Simulation summary

a single Bi adatom on Mo(100) by DFT (PBEsol) -> distance to the nearest Mo atom (at its lowest site) 2.85 Å, height above the clean surface's outermost atom (at its lowest site) 1.76 Å, Bader charge (at its lowest site) -0.40 e, magnitude of its Hirshfeld spin moment (at its lowest site) 0.00 μB